We ran HISS+SOC on rhombohedral MgSnBr6 (R-3) (+1.5% biaxial strain parallel to (0001)) and found that its calculated smallest direct gap is 2.699 eV, its E(ε) − E(0) is 1.348 meV/atom and its average of the two in-plane principal stresses (tension taken as positive) is 0.484 GPa.
We ran HSE06 on trigonal ZrHfS3Se (P3m1) and found that its calculated smallest direct gap is 1.862 eV and its hole conductivity effective mass (directional harmonic mean) is 0.321 m0.
When 1:2 ordered perovskite Ba3CaTa2O9 is calculated with LAK, the calculated smallest direct gap is 4.255 eV.
When Cd2Zn3S5 (Imm2) is calculated with HSE06, the calculated smallest direct gap is 2.672 eV.
We ran HSE06 on monoclinic Ca4LaB3O10 (Cm) and found that its calculated smallest direct gap is 6.059 eV.
We ran HSE06 on trigonal RbSrSbCl6 (P312) and found that its calculated smallest direct gap is 4.480 eV.
When rhombohedral Al2PSb (R3m) (+2.4% biaxial strain parallel to (0001)) is calculated with LC-ωPBE, the calculated smallest direct gap is 5.418 eV.
When trigonal Sn4Pb2SeTe5 (P3m1) is calculated with B1WC, the calculated smallest direct gap is 0.524 eV.